{"compound": "interstitial H near the interface of SiO2 on Si0.75Ge0.25(001) strained to Si", "system": "d = 5.4 Å from interface 1 into a-SiO2, bonding: 1 O (q = +1), 1 Si (q = -1)", "method": "r2SCAN", "remark": "one site in one model; its depth differs with its charge; the same calculation in HSE06 missed its lab check", "Fermi level position above the Si0.75Ge0.25 VBM where the stable charge state changes between +1 and -1 [eV]": 0.20}
{"compound": "Si vacancy near the interface of HfO2/SiO2 on Si0.75Ge0.25(001) strained to Si", "system": "1.7 Å into the Si0.75Ge0.25 from interface 1, the upper (001) face of Si0.75Ge0.25 against SiO2, at a site bonded to 1 Ge + 3 Si", "method": "HISS", "remark": "one site in one model; a nearby site is lower; a lower state of another sort isn't counted; includes a wider rearrangement of the stack; not converged with the cell's size; an unsure charge correction; the same calculation in HSE06 missed its lab check", "Fermi level position above the Si0.75Ge0.25 VBM where the stable charge state changes between 0 and -4 [eV]": 0.32}